{"compound": "YRhB2O6", "space_group": "P-1", "method": "r²SCAN", "volumetric mass density [g/cm3]": 5.24, "decomposition energy ΔEd (compound minus competing phases) [meV per atom]": 102, "atomisation energy per atom [eV atom⁻¹]": 6.36}
{"compound": "La2AlO4", "space_group": "P6_3/mmc, No. 194", "method": "r²SCAN", "volumetric mass density [g/cm3]": 6.00, "decomposition energy ΔEd (compound minus competing phases) [meV per atom]": 311, "atomisation energy per atom [eV atom⁻¹]": 6.45, "density of states at the Fermi level [per eV per atom]": 0.23}
{"compound": "HfOsIrGa", "space_group": "F-43m, No. 216", "method": "r2SCAN+rVV10", "volumetric mass density [g/cm3]": 17.10, "atomisation energy per atom [eV atom⁻¹]": 7.15}
{"compound": "BaLa5Ir3", "space_group": "C2/m", "method": "r²SCAN", "volumetric mass density [g/cm3]": 7.33, "decomposition energy ΔEd (compound minus competing phases) [meV per atom]": 9, "atomisation energy per atom [eV atom⁻¹]": 5.42, "density of states at the Fermi level [per eV per atom]": 0.59}
{"compound": "Sc3GaO4", "space_group": "P2_1/c, No. 14", "method": "r²SCAN", "volumetric mass density [g/cm3]": 4.38, "decomposition energy ΔEd (compound minus competing phases) [meV per atom]": 94, "atomisation energy per atom [eV atom⁻¹]": 6.49, "density of states at the Fermi level [per eV per atom]": 0.06}
{"compound": "Sr2Lu2O5", "space_group": "Pnma, No. 62", "method": "r²SCAN", "volumetric mass density [g/cm3]": 6.86, "decomposition energy ΔEd (compound minus competing phases) [meV per atom]": 85, "atomisation energy per atom [eV atom⁻¹]": 6.34}
{"compound": "GeMo2O7", "space_group": "P2_1/c, No. 14", "method": "r2SCAN+rVV10", "volumetric mass density [g/cm3]": 5.85, "decomposition energy ΔEd (compound minus competing phases) [meV per atom]": 33, "atomisation energy per atom [eV atom⁻¹]": 5.63, "density of states at the Fermi level [per eV per atom]": 0.22}
{"compound": "Nb3N", "space_group": "C222_1, No. 20", "method": "r²SCAN", "volumetric mass density [g/cm3]": 8.11, "decomposition energy ΔEd (compound minus competing phases) [meV per atom]": 49, "atomisation energy per atom [eV atom⁻¹]": 6.76, "density of states at the Fermi level [per eV per atom]": 0.51}
{"compound": "BaZrSnO5", "space_group": "Amm2", "method": "r²SCAN", "volumetric mass density [g/cm3]": 6.31, "decomposition energy ΔEd (compound minus competing phases) [meV per atom]": 132, "atomisation energy per atom [eV atom⁻¹]": 5.98}
{"compound": "AuTaO4", "space_group": "Cmmm, No. 65", "method": "r²SCAN", "volumetric mass density [g/cm3]": 8.73, "decomposition energy ΔEd (compound minus competing phases) [meV per atom]": 129, "atomisation energy per atom [eV atom⁻¹]": 5.52}
{"compound": "MgCdO2", "space_group": "I41/amd", "method": "r²SCAN", "volumetric mass density [g/cm3]": 6.17, "decomposition energy ΔEd (compound minus competing phases) [meV per atom]": 88, "atomisation energy per atom [eV atom⁻¹]": 4.14}
{"compound": "CsCo2O4", "space_group": "I-4, No. 82", "method": "r2SCAN+U", "volumetric mass density [g/cm3]": 3.83, "decomposition energy ΔEd (compound minus competing phases) [meV per atom]": 140}
{"compound": "PmTaBr8", "space_group": "P-1", "method": "r2SCAN+rVV10", "volumetric mass density [g/cm3]": 4.80, "decomposition energy ΔEd (compound minus competing phases) [meV per atom]": 42}
{"compound": "Y4FeTaO10", "space_group": "Pmc21", "method": "r2SCAN+U", "volumetric mass density [g/cm3]": 5.90, "decomposition energy ΔEd (compound minus competing phases) [meV per atom]": 250, "density of states at the Fermi level [per eV per atom]": 0.10}
{"compound": "Lu2FeCoC2", "space_group": "P4_2/mcm, No. 132", "method": "r²SCAN", "volumetric mass density [g/cm3]": 9.32, "decomposition energy ΔEd (compound minus competing phases) [meV per atom]": 35, "atomisation energy per atom [eV atom⁻¹]": 5.92, "density of states at the Fermi level [per eV per atom]": 0.11}
{"compound": "YV6S8", "space_group": "R-3, No. 148", "method": "GGA-PBEsol", "volumetric mass density [g/cm3]": 4.55, "decomposition energy ΔEd (compound minus competing phases) [meV per atom]": 116, "density of states at the Fermi level [per eV per atom]": 0.84}